DFT results

Q: What does r²SCAN give for Ta diffusion along the bcc Mo Σ3[1-10](111) STGB (remark: this method missed its lab check)?
A: The segregation energy from its most stable site in bulk Mo (negative if bound) is 0.03 eV.